First-principles data

1. TiGe$_{2}$O$_{6}$ (#5): GGA-PBEsol (remark: doubtful: the cell and its end members may not have kept one structure) enthalpy of mixing ΔH$_{mix}$ from the P3221 end members TiO$_{2}$ and GeO$_{2}$ -0.046 meV per atom